[DFT (r2SCAN)] Re [P63/mmc], Os on Re's site: Bader charge on Os = -0.49 e, Os site moment, m(Os) = 0 μ_B, trace of the relaxation volume tensor = -0.8 Å^3, minimum Os-Re distance = 2.73 Å
[DFT (r2SCAN)] zirconium(IV) carbide (ZrC) [Fm-3m, cubic], Os-on-C substitution: Bader charge on Os = -1.56 e, Os site moment, m(Os) = 0 μ_B, trace of the relaxation volume tensor = 16.5 Å^3, minimum Os-Zr distance = 2.44 Å, minimum Os-C distance = 2.97 Å
[DFT (r2SCAN)] NiAl [Pm-3m], Os migration by the vacancy mechanism, starting from Os on Al's site and a vacancy of Al, whose lowest pair has Os moved to Ni's site: Bader atomic charge of osmium in the transition-state configuration = -1.10 e, m_Os at the TS = 0 μ_B, relaxation volume at the saddle point = 1.1 Å^3, shortest Os–Ni separation in the transition-state geometry = 2.48 Å, shortest Os–Al separation in the transition-state geometry = 2.66 Å
[DFT (r2SCAN)] iridium monosilicide (IrSi) [Pnma, orthorhombic], Os-on-Si substitution: Bader charge on Os = 0.28 e, Os site moment, m(Os) = 0 μ_B, trace of the relaxation volume tensor = 5.8 Å^3, minimum Os-Ir distance = 2.45 Å, minimum Os-Si distance = 2.75 Å